DFT results

[HSE12s] Na4SiCN4 (#12): calculated band gap Eg = 2.32 eV
[r2SCAN+D3(BJ)] AlSCl (C2/m): calculated widest gap in the density of states around EF = 4.369 eV, calculated electronic gap between occupied and empty levels = 4.369 eV